{"compound": "Cs₂ZnF₅ (cesium zinc fluoride)", "space_group": "#123", "system": "biaxially strained by +2% in the (001) plane, cell otherwise fixed", "method": "HSE06 hybrid DFT", "energy relative to the unstrained cell [meV/atom]": 2.287, "mean in-plane stress, positive in tension [GPa]": 0.739}
{"compound": "AgAl₃As₂Te₂", "space_group": "#115", "system": "biaxially strained by +1.6% in the (100) plane, cell otherwise fixed", "method": "PBEsol+D3(BJ)", "energy relative to the unstrained cell [meV/atom]": 5.968, "mean in-plane stress, positive in tension [GPa]": 2.280}